Simulation summary

| compound | method | valence offset (film less substrate) [eV] | conduction offset (film less substrate) [eV] |
|---|---|---|---|
| cubic CdS(110)/HgCdO₂(111̄) heterojunction | r2SCAN+rVV10 with HSE06 band edges | 0.155 | 0.415 |